AgAsO₂ (P2₁/m, monoclinic) by HSE06 (remark: doubtful) => hole mass (harmonic mean over directions) 2.051 m_e
Al₂As₃Ga₂Sb (Cmm2, orthorhombic) by r2SCAN+D3(BJ) => hole mass (harmonic mean over directions) 0.173 m_e
CaCdSe₂ (R-3m, rhombohedral) by MGGAC (remark: doubtful) => hole mass (harmonic mean over directions) 0.528 m_e
As₄CdGa₂Si (I-42m, tetragonal) by PBEsol => hole mass (harmonic mean over directions) 0.068 m_e, shear modulus (Hill average) 37.72 GPa, Young's modulus (Hill average) 95.46 GPa, elastic constant C11 104.0 GPa, elastic constant C12 49.34 GPa
Ag₂AlBSeTe₃ (P1, triclinic) by PBEsol => hole mass (harmonic mean over directions) 0.217 m_e, shear modulus (Hill average) 20.68 GPa, Young's modulus (Hill average) 55.49 GPa, highest zone-centre vibration of the computed cell 523.4 cm⁻¹, energy of mixing from Ag2AlBSe4 and Ag2AlBTe4 in the I-4 structure 8.490 meV/atom, Poisson's ratio (Hill average) 0.342
C₃FLiO₉Y₂ (P-6m2, hexagonal) by r2SCAN => hole mass (harmonic mean over directions) 1.719 m_e, highest zone-centre vibration of the computed cell 1526 cm⁻¹
Ga₂In₂S₃Se (R3m, rhombohedral) by rVV10 => hole mass (harmonic mean over directions) 0.257 m_e, shear modulus (Hill average) 16.27 GPa, Young's modulus (Hill average) 41.73 GPa, elastic constant C11 76.79 GPa, elastic constant C12 25.45 GPa
B₄Cl₃FSe₄ (Amm2, orthorhombic) by r2SCAN+D4 => hole mass (harmonic mean over directions) 0.782 m_e, energy of mixing from BSeF and BSeCl in the Amm2 structure -2.667 meV/atom
Al₆C₃S₂Te (C2, monoclinic) by vdW-DF2 (remark: doubtful: the gap is so narrow that the bands may be inverted) => hole mass (harmonic mean over directions) 0.403 m_e
CsI₂RbSe₆ (Pm, monoclinic) by LAK (remark: doubtful) => hole mass (harmonic mean over directions) 1.091 m_e
CsRb3Pt2H4 (Amm2) by PBEsol => hole mass (harmonic mean over directions) 0.781 m_e, shear modulus (Hill average) 7.85 GPa, Young's modulus (Hill average) 20.37 GPa, highest zone-centre vibration of the computed cell 1982 cm⁻¹, Poisson's ratio (Hill average) 0.298, longitudinal speed of sound in a polycrystal 2.202 km/s
Cd₂S₃SeZn₂ (P3m1, trigonal) by LDA => hole mass (harmonic mean over directions) 0.343 m_e
CuAl4GaO8 (R3m) by HSE06 (remark: doubtful) => hole mass (harmonic mean over directions) 5.739 m_e
Cs₂SiZn (Cmcm, orthorhombic) by HISS => hole mass (harmonic mean over directions) 0.678 m_e, shear modulus (Hill average) 4.16 GPa, Young's modulus (Hill average) 11.35 GPa, Poisson's ratio (Hill average) 0.366, longitudinal speed of sound in a polycrystal 2.248 km/s, transverse speed of sound in a polycrystal 1.034 km/s
AlBGa₂N₄ (P-42m, tetragonal) by LDA => hole mass (harmonic mean over directions) 0.643 m_e, shear modulus (Hill average) 147.5 GPa, Young's modulus (Hill average) 367.0 GPa, elastic constant C11 376.6 GPa, elastic constant C12 170.0 GPa
Ga₃O₆Sc (P-6m2, hexagonal) by SCAN+rVV10 => hole mass (harmonic mean over directions) 0.664 m_e
CdHgZn3S5 (R3m) by PBEsol => hole mass (harmonic mean over directions) 0.372 m_e, shear modulus (Hill average) 24.72 GPa, Young's modulus (Hill average) 66.27 GPa, elastic constant C11 99.30 GPa, elastic constant C12 52.47 GPa
GaO₄Sb (P2/c, monoclinic) by PBEsol (remark: doubtful) => hole mass (harmonic mean over directions) 4.421 m_e
AgK₂Rb₃Sb₂ (R-3m, rhombohedral) by r2SCAN+SOC => hole mass (harmonic mean over directions) 0.956 m_e
GaMg₂N₄P (Pmn2₁, orthorhombic) by r2SCAN+D3(BJ) (remark: doubtful) => hole mass (harmonic mean over directions) 1.556 m_e
CaF₆Pd (Fm-3m, cubic) by EV93 (remark: doubtful) => hole mass (harmonic mean over directions) 4.596 m_e
MgCdZn3Te5 (R3m) by PBEsol => hole mass (harmonic mean over directions) 0.238 m_e, shear modulus (Hill average) 17.68 GPa, Young's modulus (Hill average) 46.85 GPa, elastic constant C11 71.85 GPa, elastic constant C12 31.05 GPa
Ge₂S₃SeSn₂ (Cm, monoclinic) by N12 (remark: doubtful) => hole mass (harmonic mean over directions) 0.270 m_e
AuBr₂Cs₃ (I4/mmm, tetragonal) by rev-vdW-DF2 => hole mass (harmonic mean over directions) 0.902 m_e, shear modulus (Hill average) 5.53 GPa, Young's modulus (Hill average) 14.26 GPa, elastic constant C11 18.51 GPa, elastic constant C12 13.45 GPa
Cs₂I₆MnSr (Fm-3m, cubic) by PBEsol => hole mass (harmonic mean over directions) 0.652 m_e, shear modulus (Hill average) 7.90 GPa, Young's modulus (Hill average) 20.82 GPa, elastic constant C11 36.99 GPa, elastic constant C12 10.01 GPa, elastic constant C44 5.44 GPa
CGe₂Si₆Sn (Cm, monoclinic) by PBEsol (remark: doubtful: the gap is so narrow that the bands may be inverted) => hole mass (harmonic mean over directions) 0.190 m_e
H₆PdRb₂ (Fm-3m, cubic) by LDA (remark: doubtful) => hole mass (harmonic mean over directions) 1.810 m_e
PtS₄Sn (Imma, orthorhombic) by PBEsol => hole mass (harmonic mean over directions) 0.638 m_e, shear modulus (Hill average) 28.70 GPa, Young's modulus (Hill average) 71.00 GPa, Poisson's ratio (Hill average) 0.237, longitudinal speed of sound in a polycrystal 3.863 km/s
Cu₂MgO₂Se₂Sr₂ (I4/mmm, tetragonal) by r2SCAN => hole mass (harmonic mean over directions) 0.661 m_e
Al₅AsInSb₅ (P3m1, trigonal) by rev-vdW-DF2 => hole mass (harmonic mean over directions) 0.143 m_e
Ba₆GeO₈ (Fm-3m, cubic) by PBEsol => hole mass (harmonic mean over directions) 1.077 m_e, shear modulus (Hill average) 40.04 GPa, Young's modulus (Hill average) 103.4 GPa, elastic constant C11 143.3 GPa, elastic constant C12 52.40 GPa
TlZnInI2Br4 (C2) by rev-vdW-DF2 => hole mass (harmonic mean over directions) 0.852 m_e, shear modulus (Hill average) 5.78 GPa, Young's modulus (Hill average) 15.78 GPa, Poisson's ratio (Hill average) 0.364, longitudinal speed of sound in a polycrystal 2.327 km/s